Computed values

PBEsol run on H solute atom in the Σ9 (221)/[1-10] symmetric tilt GB of face-centred cubic Ir, one solute per 0.89 nm² of boundary area (remark: the same calculation in r2SCAN missed its lab check) finished: segregation energy from interstitial solution in bulk iridium to the energetically most favourable site (negative if bound) = -0.82 eV
r2SCAN run on carbon at the coincidence-lattice interface of iridium (111) with the nitrogen-terminated (111) face of TiN, most stable interstitial configuration, interfacial area of 1.02 nm² per solute, 16:13 surface-cell matching, rotated 13.9°, strains of 0.8% and 0.8% applied to TiN (remark: not checked against measurements; an idealized interface, with no sites tried inside the TiN) finished: energy of the segregated solute minus that of the solute on an interstitial site in bulk Ir = -1.54 eV